First-principles data

According to LDA, triclinic AlGa2InN2P2 (space group P1) (remark: doubtful: it includes the strain energy of another functional's geometry) has an In3AlN2P2–Ga3AlN2P2 mixing energy (Cm endmembers as reference) of 39.63 meV atom⁻¹.